Formula	Symmetry	Case	Method	Remark	Result
Sr2Ag2Ga	C2/c	(100) surface, 10.0 Å film	HSE06	-	calculated bandgap 0.00 eV
Ni2In2Bi	P3m1	Si substituting for Bi, 1 in 6	r²SCAN+SOC	doubtful: it includes the strain energy of another functional's geometry	ΔE_sub -0.90 eV
tetragonal Ga2BAs3	I-4m2, tetragonal	(100) surface, t_film = 9.4 Å	HISS	-	electron affinity (EA) 4.34 eV
hexagonal MoIr3	P6_3/mmc, hexagonal	iron at the iridium position (FeIr), 1/18 substitution	r2SCAN	-	ΔE_sub 0.47 eV